{"formula": "YIrInGa4", "sg": "P4/mmm", "case": "neutral Ir vacancy, 28-atom cell", "xc": "DFT-r2SCAN", "near-Fermi-level density of states (DOS, window half-width ≈ 0.4 eV) [states/eV per atom]": 0.315}
{"formula": "hexagonal PtGdP(11-20)", "sg": "#187", "case": "8.2 Å slab", "xc": "DFT-r2SCAN", "magnetic moment per atom [Bohr magnetons per atom]": 2.37}
{"formula": "orthorhombic AcLaBa2O4I2", "sg": "#38", "xc": "DFT-PBEsol", "Hill-averaged shear modulus GH [GPa]": 18.86, "Young's modulus E in the Hill approximation [GPa]": 48.29, "maximum zone-centre vibrational frequency of the computational cell [cm⁻¹]": 545.8, "mixing energy relative to BaAcO2I and BaLaO2I in the I4mm structure [meV atom⁻¹]": -0.731, "ν (Hill average)": 0.280, "longitudinal wave velocity of the polycrystalline aggregate [km s⁻¹]": 3.152}
{"formula": "Ti4S6TeSe", "sg": "Cm", "xc": "r2SCAN+D3(BJ)", "volume [Å³ per atom]": 20.6}
{"formula": "monoclinic Al3Ga8(100)", "sg": "#12", "case": "12.8 Å slab", "xc": "DFT-HSE06", "remark": "doubtful: it includes the strain energy of another functional's geometry", "surface energy [J/m²]": 0.58}
{"formula": "tetragonal Nb5Se4(110)", "sg": "#87", "case": "7.0 Å slab", "xc": "r2SCAN+SOC", "electron work function [eV]": 3.59}
{"formula": "Hf5AlPb2", "case": "(101) film, about 7 Å thick, with Sn for the outermost Pb", "xc": "TM", "electron work function [eV]": 3.76}
{"formula": "Ag5Cu2", "sg": "I4/mmm", "case": "Li substituting for Ag (site 3 of 3), 1 in 25", "xc": "optPBE-vdW", "remark": "doubtful: it includes the strain energy of another functional's geometry", "substitutional energy [eV]": -0.60}
{"formula": "hexagonal In3Ni3Mg2", "sg": "#193", "case": "Si at the In position, 1 out of 12", "xc": "r2SCAN+SOC", "substitutional energy [eV]": -0.35}
{"formula": "rhombohedral Al2PtBa2", "sg": "#166", "xc": "DFT-PBEsol", "near-Fermi-level density of states (DOS, window half-width ≈ 0.2 eV) [states/eV per atom]": 1.072, "elastic tensor component C11 [GPa]": 88.83, "elastic tensor component C12 [GPa]": 33.91, "elastic tensor component C13 [GPa]": 3.22, "elastic tensor component C33 [GPa]": 28.71, "elastic tensor component C44 [GPa]": -7.40}
{"formula": "tetragonal NiMgSi(100)", "sg": "#129", "case": "7.7 Å slab", "xc": "PBEsol+DMFT", "largest paramagnetic-state d-shell local moment at long times [μB]": 0.042, "largest equal-time local magnetic moment of any d shell [μB]": 0.948, "quasiparticle mass enhancement": 1.098}
{"formula": "triclinic RuAs3(001)", "sg": "#2", "case": "3.9 Å slab", "xc": "HLE16", "remark": "doubtful", "electron work function [eV]": 5.76}
{"formula": "post-perovskite IrCaO3", "case": "Se at the O position (4-fold site), 1 out of 18", "xc": "mBEEF", "near-Fermi-level density of states (DOS, window half-width ≈ 0.4 eV) [states/eV per atom]": 0.506}
{"formula": "monoclinic Ag2GeS3(010)", "sg": "#9", "case": "6.0 Å slab", "xc": "DFT-r2SCAN", "surface energy [J/m²]": 0.39}
{"formula": "auricupride (Cu3Au)", "case": "Sc at the Cu position, 1 out of 24", "xc": "HISS", "near-Fermi-level density of states (DOS, window half-width ≈ 0.4 eV) [states/eV per atom]": 0.237}
{"formula": "hexagonal MoTaSi", "sg": "#189", "case": "Sb at the Si position (6-fold site), 1 out of 9", "xc": "optB88-vdW", "remark": "doubtful: it includes the strain energy of another functional's geometry", "substitutional energy [eV]": 3.63}
{"formula": "ZrAg5", "sg": "P4/mmm", "case": "Cu substituting for Ag (site 3 of 3), 1 in 20", "xc": "DFT-r2SCAN", "substitutional energy [eV]": 0.23}
{"formula": "NiO2", "case": "F substituting for O in a sheet, 1 in 24", "xc": "AM05", "ionization potential [eV]": 7.01}
{"formula": "trigonal Ag3FrS2", "sg": "#164", "xc": "DFT-r2SCAN", "cell length a [Å]": 5.932, "lattice constant c [Å]": 6.377}
{"formula": "tetragonal MgBa2S2I2", "sg": "#139", "xc": "DFT-r2SCAN", "directionally averaged hole effective mass (harmonic mean) [m_e]": 0.876, "Hill-averaged shear modulus GH [GPa]": 19.72, "Young's modulus E in the Hill approximation [GPa]": 49.60, "elastic tensor component C11 [GPa]": 70.49, "elastic tensor component C12 [GPa]": 29.19, "elastic tensor component C13 [GPa]": 17.40}
{"formula": "tetragonal Al2Ag2La(100)", "sg": "#129", "case": "13.2 Å slab", "xc": "r2SCAN+D3(BJ)-ATM", "surface energy [J/m²]": 1.35}
{"formula": "CdTe", "sg": "Pbca", "case": "(010) surface, 9.2 Å film", "experiment": "CdTe (F-43m): ionisation energy = 5.72 eV", "xc": "DFT-PBEsol", "ionization potential [eV]": 5.43}
{"formula": "hexagonal HfLaGe3(11-20)", "sg": "#194", "case": "9.6 Å slab", "xc": "DFT-r2SCAN", "computed band gap [eV]": 0.00}
{"formula": "monoclinic AlInTe3(010)", "sg": "#14", "case": "8.1 Å slab", "xc": "DFT-r2SCAN", "surface energy [J/m²]": 0.17}
{"formula": "orthorhombic Cu2Ir5", "sg": "#71", "xc": "DFT-r2SCAN", "density [g cm⁻³]": 19.06, "mean nearest-neighbour distance [Å]": 2.639, "cell length a [Å]": 2.712, "b [Å]": 3.765, "lattice constant c [Å]": 18.58, "mean separation ⟨d⟩ between iridium and its 12 closest neighbors [Å]": 2.677}
{"formula": "fergusonite NbLuO4", "sg": "#15", "case": "P at the O position (3-fold site), 1 out of 16", "xc": "DFT-PBEsol", "computed ε(lowest unoccupied) − ε(highest occupied) [eV]": 0.285}
{"formula": "orthorhombic GaZnSr", "sg": "#44", "xc": "DFT-r2SCAN", "volume [Å³ per atom]": 23.5}
{"formula": "α-Zn3P2", "sg": "P42/nmc", "case": "Ti substituting for Zn (site 1 of 3), 1 in 24", "experiment": "undoped Zn3P2 (tetragonal, P42/nmc): band gap = 1.5 eV (direct)", "xc": "DFT-HSE06", "remark": "doubtful: the run may have ended in a false, metastable or unconverged electronic or spin state", "computed width of the largest electronic gap close to EF [eV]": 0.445, "computed ε(lowest unoccupied) − ε(highest occupied) [eV]": 0.000}
{"formula": "Cs2Rb2OAt2", "sg": "I4/mmm", "case": "(100) surface, 11.3 Å film", "xc": "PET-MAD-S 1.6 (machine-learned potential)", "surface energy [J/m²]": 0.18}
{"formula": "tetragonal AgRhCa2N", "sg": "#123", "xc": "PBEsol+DMFT", "largest paramagnetic-state d-shell local moment at long times [μB]": 0.072, "largest equal-time local magnetic moment of any d shell [μB]": 1.153, "quasiparticle mass enhancement": 1.049}
{"formula": "tetragonal Zn5Zr4Ca(101)", "sg": "#123", "case": "9.9 Å slab", "xc": "r2SCAN+D3(BJ)", "near-Fermi-level density of states (DOS, window half-width ≈ 0.2 eV) [states/eV per atom]": 0.810}
{"formula": "trigonal NiCo5Fe6(10-10)", "sg": "#164", "case": "3.4 Å slab", "xc": "PBEsol+SOC", "magnetic moment per atom [Bohr magnetons per atom]": 2.18}